First-principles data

Crystal & Symmetry & Case & Method & Work function [eV] \\
\hline
BiYLa & P4/nmm, #129 & (100) surface, 9.2 Å thick film & DFT-LDA & 3.3 \\
Sc$_{6}$Sb$_{3}$AsSe$_{2}$ & C2/m, #12 & (010) surface, 17.7 Å thick film & r2SCAN meta-GGA & 3.7 \\
Au$_{2}$Zr & - & (110) film, t ≈ 10 Å, outermost Au atoms replaced with Ag & DFT (PBEsol) & 4.4 \\
Rh$_{4}$Ir & I4/m, #87 & (110) surface, 4.2 Å thick film & DFT (PBEsol) & 4.7 \\
Al$_{3}$Cu$_{7}$ & C2/m, #12 & (100) surface, 19.2 Å thick film & HISS & 4.3 \\
Sn$_{2}$AuNi & Pmmn, #59 & (010) surface, 9.0 Å thick film & DFT (PBEsol) & 4.5 \\
FeCrNbTa & P4mm, #99 & (110) surface, 6.5 Å thick film & DFT (PBEsol) & 4.6 \\
Ti$_{5}$Ge & Cmmm, #65 & (100) surface, 5.8 Å thick film & r²SCAN+SOC & 3.9 \\